With r2SCAN+rVV10, we obtain for the reaction Si-H + NH3 → Si-NH2 + H2 of one molecule with one Si-H bond in a-SiCN:H with 39 at.% H (modeled as Si$_{36}$N$_{22}$C$_{28}$H$_{54}$) (single representative site, d(Si–H) = 1.49 Å, attacked Si coordination: 2 H + 2 C, leaving H coordination: 1 Si) (remark: the glass is a bond-switching model; includes a lasting rearrangement of the glass) a zero-point contribution to the precursor-state energy (referenced to the gas-phase molecule and pristine glass) of 0.04 eV, a zero-point energy (ZPE) contribution to the transition state energy, referenced to the isolated molecule and the empty glass of -0.01 eV and a vibrational zero-point term in the reaction energy (starting from the free molecule and the gas-free glass, ending with the by-product as free gas) of -0.17 eV.
With r2SCAN+rVV10, we obtain for the reaction Si-O + H2O → Si-OH + H-O of one molecule with one Si-O bond in a-SiO$_{2}$ with a low mass density (one bond chosen as representative, 1.61 Å long, coordination 4 O at the attacked Si and 2 Si at the leaving O, angle at that O 146°) (remark: the glass is a bond-switching model) a zero-point contribution to the precursor-state energy (referenced to the gas-phase molecule and pristine glass) of 0.05 eV, a zero-point energy (ZPE) contribution to the transition state energy, referenced to the isolated molecule and the empty glass of 0.02 eV and a ZPE-corrected minus uncorrected reaction energy (both measured from the free gas and the empty glass) of 0.09 eV.
Calculations on the reaction Si-N + H2O → Si-OH + H-N of one molecule with one Si-N bond in a-SiBCN containing 8 at.% H (Si$_{28}$B$_{24}$N$_{54}$C$_{8}$H$_{10}$ cell) (at one representative 1.72 Å Si–N bond, attacked Si coordinated by 3 N and 1 C, leaving N by 1 B and 2 Si at 108° and 117° to that bond) with r2SCAN+rVV10 (remark: the glass is a bond-switching model; other bonds change too; this glass's gap and easiest reactions may be those of defects) yield a zero-point contribution to the precursor-state energy (referenced to the gas-phase molecule and pristine glass) of 0.09 eV.
Calculations on the reaction Si-H + NH3 → Si-NH2 + H2 of one molecule with one Si-H bond in hydrogenated amorphous silicon carbide (SiC:H) with 42% H (modelled as Si40C44H60) (at one 1.5 Å bond picked for a low product, with the attacked Si bonded to 1 H and 3 C, and the leaving H to 1 Si) with r2SCAN+rVV10 (remark: the glass is a bond-switching model; other bonds change too) yield a zero-point contribution to the precursor-state energy (referenced to the gas-phase molecule and pristine glass) of 0.14 eV and a zero-point energy (ZPE) contribution to the transition state energy, referenced to the isolated molecule and the empty glass of -0.01 eV.
Calculations on the reaction Si-Si + H2O → Si-OH + H-Si of one molecule with one Si-Si bond in hydrogenated a-Si containing 10 atomic percent hydrogen (represented by H$_{12}$Si$_{108}$) (at one 2.45 Å bond picked for a low transition state, with the attacked Si bonded to 1 H and 3 Si, and the leaving Si to 4 Si at angles of 109°, 119° and 122° to the bond) with r2SCAN+rVV10 (remark: a learned potential made the glass; some cells of the glass have a lower form) yield a zero-point contribution to the precursor-state energy (referenced to the gas-phase molecule and pristine glass) of 0.03 eV and a zero-point energy (ZPE) contribution to the transition state energy, referenced to the isolated molecule and the empty glass of 0.01 eV.
With r2SCAN+rVV10, we obtain for the reaction Si-O + H2S → Si-SH + H-O of one molecule with one Si-O bond in organosilica glass (SiCOH) with Si:CH3 = 3:2 (model composition Si$_{27}$C$_{18}$O$_{45}$H$_{54}$) (single typical site: bond length 1.62 Å, Si under attack with 3 O and 1 C neighbors, departing O with 2 Si neighbors and a bond angle of 150°) (remark: the glass is a bond-switching model) a zero-point contribution to the precursor-state energy (referenced to the gas-phase molecule and pristine glass) of 0.07 eV and a ZPE-corrected minus uncorrected reaction energy (both measured from the free gas and the empty glass) of 0.13 eV.
Calculations on the reaction Si-CH3 + HCl → Si-Cl + CH4 of one molecule with one Si-CH3 bond in organosilicate glass (SiCOH) with one methyl group to each Si (modelled as Si22C22O33H66) (at one 1.85 Å bond picked for a low transition state, with the attacked Si bonded to 2 O and 2 C, and the leaving C to 3 H and 1 Si at angles of 111°, 111° and 113° to the bond) with r2SCAN+rVV10 (remark: the glass is a bond-switching model) yield a zero-point contribution to the precursor-state energy (referenced to the gas-phase molecule and pristine glass) of 0.07 eV, a zero-point energy (ZPE) contribution to the transition state energy, referenced to the isolated molecule and the empty glass of 0.07 eV and a vibrational zero-point term in the reaction energy (starting from the free molecule and the gas-free glass, ending with the by-product as free gas) of 0.08 eV.
Calculations on the reaction Si-H + NH3 → Si-NH2 + H2 of one molecule with one Si-H bond in hydrogenated amorphous silicon nitride (SiN:H) with 20% H (modelled as Si44N62H26) (at one 1.48 Å bond picked as typical, with the attacked Si bonded to H at 1.48, N at 1.73, N at 1.74 and N at 1.81 Å, and the leaving H to 1 Si) with r2SCAN+rVV10 (remark: the glass is a bond-switching model; includes a lasting rearrangement of the glass) yield a zero-point contribution to the precursor-state energy (referenced to the gas-phase molecule and pristine glass) of 0.11 eV, a zero-point energy (ZPE) contribution to the transition state energy, referenced to the isolated molecule and the empty glass of -0.01 eV and a vibrational zero-point term in the reaction energy (starting from the free molecule and the gas-free glass, ending with the by-product as free gas) of -0.17 eV.